First-principles data

[rev-vdW-DF2] MgAl2Se4 (No. 166): E_f = -0.98 eV per atom
[r2SCAN+rVV10] bismuth(III) arsenate (No. 15): E_f = -1.37 eV per atom; vs experiment: BiAsO4 (phase not stated): formation enthalpy -795.21 kJ/mol (298.15 K)
[DFT (r2SCAN)] Cd4Ti8N7 (No. 99): E_f = -1.40 eV per atom
[r2SCAN+rVV10] BeCdPo2 (I-42d): E_f = -0.20 eV per atom